With PBE+rVV10L, we obtain for CuIn₂Te₄ (I4̄) (remark: doubtful: it includes the strain energy of another functional's geometry) a ΔH_f of -0.18 eV atom⁻¹.